crystal & symmetry & system & functional & remark & result \\
\hline
aqueous cleavage of the B-O bond of B(OH)2-OH by H2O2 (keeping its O-O bond) & - & explicit solvation by 3 further H2O, 1 mol dm⁻³ etchant, by an associative mechanism & PBE0-D3(BJ)/SMD//B3LYP-D4 & this method missed its lab check; the change with temperature is unreliable & decadic logarithm of the Eyring–Polanyi rate per bond in s⁻¹ at 80 °C with etchant at 1 mol dm⁻³ 2.9 \\
amorphous InZnO_x (In/Zn = 1/1) & - & O atom (bonded to 2 In and 1 Zn; 3.37 Å from the defect) at an O vacancy holding one H (charge -1; as H on metal; the missing O was bonded to 3 In and 1 Zn; nearest metals In at 1.7 Å, In at 2.3 Å, In at 2.5 Å, In at 2.5 Å and Zn at 3.5 Å) & LAK on r2SCAN geometries & such values missed their lab check; a learned potential made the glass; it may ionize in a larger cell; metals trap two of the electrons, and in HSE06 such forms are almost never as stable as charge +1 & nuclear quadrupole coupling constant C_Q of ¹⁷O 3.71 MHz \\
amorphous indium gallium zinc oxide with an atomic ratio of In:Ga:Zn = 1:1:2 & - & O atom (bonded to 2 Ga and 1 Zn; 2.03 Å from the defect) at an O vacancy holding one H (charge -1; as H on metal; the missing O was bonded to 2 Ga and 1 Zn; nearest metals In at 1.8 Å, Zn at 2.1 Å, Ga at 2.7 Å, In at 3.0 Å and Ga at 3.1 Å) & LAK on r2SCAN geometries & such values missed their lab check; a learned potential made the glass; it may ionize in a larger cell; metals trap two of the electrons, and in HSE06 such forms are almost never as stable as charge +1 & nuclear quadrupole coupling constant C_Q of ¹⁷O 3.85 MHz \\
reaction of [Zn(H₂O)₆]²⁺ with C₂H₄NO₂⁻ in water to give [Zn(C₂H₄NO₂)(H₂O)₄]⁺ and 2 H₂O & - & ligand, in any protonation state: acetohydroxamate & PBE0-D3(BJ)/SMD//B3LYP-D4 with 12 explicit outer waters & the same calculation in ωB97M-V/SMD missed its lab check; the method's mean absolute error on like measurements is 2.2 log units & log stability constant (log₁₀ K) at 25 °C 8.2 \\
surface reaction MoO₂Cl₂* + B* ⟶ MoO₂Cl* + BCl* on the Mo(321) slab & - & - & rev-vdW-DF2 & this method missed its lab check; only an estimate, as no saddle converged & reaction barrier referenced to the separately adsorbed reactants 1.22 eV \\
initially bare TiN (100) (11.2 nm⁻² N → O) & - & reaction N(surface) + H2O(g) + 1/2 H2(g) → O(surface) + NH3(g), in-plane supercell area: 0.71 nm2 & r2SCAN+rVV10 & not checked against measurements; the slab may be too thin & avg. reaction energy, zero to current coverage -0.18 eV; incremental reaction energy, averaged from 8.4 per nm² up to this coverage 0.13 eV \\
layered hexagonal AlN with Ge donors on 6.25% of the cation sublattice and compensating metal-site vacancies on 2.08% of it, flat layers imposed & - & fully relaxed, single Al₄₄Ge₃N₄₈ SQS & DFT (LDA) & not checked against measurements & a 3.277 angstrom; c-axis lattice parameter 4.129 angstrom \\
Pb₂ZrTiO₆ (PZT 50/50) & R3m & Mo_Ti & DD-RSH-CAM & less sure for a partly filled d or f shell; a charge may not be stable & (+1/0) defect level above the top of the valence band 2.55 eV; (+1/0) defect level below the bottom of the conduction band 1.83 eV; (0/−1) defect level above the top of the valence band 2.69 eV; (0/−1) defect level below the bottom of the conduction band 1.70 eV \\
polar o-HfO₂ with 3.12% of the cations replaced by Ba and 1.56% of the O sites left vacant as compensation & - & (001) film with ε_xx = ε_yy = +2% in the film plane, one Hf₃₁BaO₆₃ SQS supercell, homogeneous reversal, former spacer layers carrying the polarization afterwards and former polar layers acting as spacers & r2SCAN+rVV10 & this method missed its lab check; real films switch at far lower fields & ideal coercive field from the steepest point of the switching energy profile, forward 16.9 MV/cm; intrinsic coercive field from max. dE/dP along the path, backward switching 14.2 MV/cm \\
gaseous PhEt⁺ & - & doublet, cation of: ethylbenzene & ωB97X-D3(BJ) & - & Hirshfeld spin density on the CH₂ group 0.10; Hirshfeld spin density on the carbon bearing no hydrogen atoms 0.29; min. Hirshfeld spin pop., single CH unit 0; maximum Hirshfeld spin on an individual CH fragment 0.35 \\
RhAl & Pm-3m & cleavage on the (111) plane, with a stepped cut in a cell of 4.21 × 7.29 Å & r2SCAN+rVV10 on r2SCAN geometries & not checked against measurements & ideal work of separation to form two relaxed surfaces in the most favorable configuration found with r2SCAN 5.40 J m-2 \\
anti-rutile dititanium nitride & - & DFT-r2SCAN optimised crystal structure & DFT-r2SCAN & - & average carrier speed at the Fermi level 4.08 ×10⁵ m/s \\
layered hexagonal AlN co-doped with 16.7 cat% Zn and 16.7 cat% Zr, held flat & - & fully relaxed, single Al₃₂Zn₈Zr₈N₄₈ SQS & DFT-r2SCAN & not checked against measurements & a 3.392 angstrom; c-axis lattice parameter 4.374 angstrom \\
monoclinic ZrO2 & P21/c & C on Zr's site & DFT-r2SCAN & - & unpaired-spin count for q = 0 0.0; unpaired-spin count for q = -1 1; unpaired-spin count for q = -2 0.0; C site-projected magnetic moment inside the PAW augmentation sphere, defect charge -1 0.42 μB \\
B2 AuCd & Pm-3m & - & DFT-r2SCAN & not checked against measurements; the lattice has imaginary phonons at 295 K in one or more functionals & open-sheet share of the Fermi surface area 88 %; closed hole pockets, proportion of FS area 12 % \\
amorphous In-Ga oxide (In:Ga = 1:1) & - & In atom (bonded to 6 O at 2.06 to 2.30 Å), defect-free, quenched sample 2 & r2SCAN with semicore states & such values missed their lab check, which had only other elements; a learned potential made the glass & ¹¹⁵In quadrupolar coupling constant C_Q -221 MHz \\
amorphous indium gallium zinc oxide with an atomic ratio of In:Ga:Zn = 1:2:1 & - & O atom (neighbours Ga at 1.83 Å (which has 4 O), Zn at 1.95 Å (4 O), In at 2.21 Å (6 O), Zn at 2.26 Å (4 O); 2.95 Å from the defect) at an O vacancy (charge 0; the missing O was bonded to 1 In, 1 Ga and 1 Zn; nearest metals Ga at 1.6 Å, Zn at 1.8 Å, In at 2.0 Å, Zn at 3.4 Å and Ga at 3.5 Å) & LAK with a full core hole on r2SCAN geometries & such values missed their lab check; a learned potential made the glass & defect-induced shift of the same atom's O K-edge onset -0.12 eV; centre-of-gravity shift of the O K-edge absorption spectrum with respect to the same atom in the defect-free cell 0.02 eV \\
the aqueous cleavage of the Si-Cl bond of Si(OH)3-Cl by HF & - & 3 further explicit waters, etchant at 1 mol/L, direct path with no adduct & PBE0-D3(BJ)/SMD//B3LYP-D4 & this method missed its lab check; the change with temperature is unreliable & decadic logarithm of the Eyring–Polanyi rate per bond in s⁻¹ at 80 °C with etchant at 1 mol dm⁻³ 4.2 \\
polar o-HfO₂ with 3.12% of the cations replaced by Ca and 1.56% of the O sites left vacant as compensation & - & Hf₃₁CaO₆₃ SQS (one configuration), (111) film, in-plane strain 0% biaxial, single domain, long axis labelled 1, polarization axis labelled 3 with its sense taken from the fluorite parent & DFT (LDA) & not checked against measurements & e33 -1.36 C/m²; e31 -1.05 C/m²; e32 -1.34 C/m²; e15 -0.13 C/m²; e24 0.66 C/m² \\
a-Si₃N₄ with 4.3 NH₂/nm² and 4.3 NH/nm² & - & imidazole adsorbed, 1.16 nm² periodic slab model & transition-state theory on rev-vdW-DF2//r2SCAN+rVV10 & not checked against measurements; one patch of a glass that a learned potential made; the slab has a lower form & Arrhenius E_a for molecular desorption at 250 °C 0.78 eV; decadic logarithm of the molecular desorption rate constant in s⁻¹ at 150 °C 7.8; decadic logarithm of the molecular desorption rate constant in s⁻¹ at 250 °C 9.6; decadic logarithm of the molecular desorption rate constant in s⁻¹ at 350 °C 10.8; decadic logarithm of the molecular desorption rate constant in s⁻¹ at 450 °C 11.6 \\
SiMe2(NMe2)2 adsorbed on bare Rh(111) & - & coverage 1.01 per nm², intact & r2SCAN+rVV10 & - & shortest N_ads–Rh_surf bond distance 2.23 angstrom; largest Δd(Si-N) on adsorption 0.078 angstrom; largest Δd(C-N) on adsorption 0.042 angstrom; largest Δd(Si-C) on adsorption -0.018 angstrom \\
amorphous indium gallium zinc oxide with an atomic ratio of In:Ga:Zn = 2:1:1 & - & In atom (neighbours O at 2.14, 2.15, 2.17, 2.17 and 2.45 Å; nearest metal Ga at 3.16 Å; 2.24 Å from the defect) at an O vacancy (charge +1; the missing O was bonded to 3 In and 1 Zn; nearest metals In at 2.1 Å, Zn at 2.2 Å, In at 2.2 Å, In at 2.6 Å and Ga at 3.3 Å) & DFT-r2SCAN & not checked against measurements; a learned potential made the glass; it may ionize in a larger cell; this method's Ga and In couplings were 30 to 70% too small in two measured radicals; the isotropic part lacks core polarization; this form is never the stable one in HSE06 & A_iso(¹¹⁵In) 1348 MHz; ¹¹⁵In hyperfine interaction along the principal axis of weakest coupling 1322 MHz; intermediate-magnitude principal value of the ¹¹⁵In hyperfine tensor 1324 MHz; ¹¹⁵In hyperfine coupling tensor principal component (largest in magnitude) 1398 MHz \\
the gas-phase reaction Sn(dmamp)2 + HF → SnF(dmamp) + Hdmamp & - & dmamp: 1-dimethylamino-2-methyl-2-propoxo & ωB97M-V//PBE0-D3(BJ) & not checked against measurements & reaction enthalpy ΔH_r at T = 298 K -19.1 kJ/mol; ΔG (298 K, 1 bar) -38 kJ/mol; ΔG (500 K, 1 bar) -53 kJ/mol; ΔG (700 K, 1 bar) -66 kJ/mol \\
the gas-phase ion-pair formation e⁻ + GaCl2(NMe2) → GaCl2⁻ + NMe2⁺ + e⁻ & - & - & B2GP-PLYP-D3(BJ)//ωB97X-D3(BJ) & not checked against measurements; a ground state's spin is unsure; the ion is taken intact, though it has a lower isomer & thermochemical threshold at 0 K 9.02 eV \\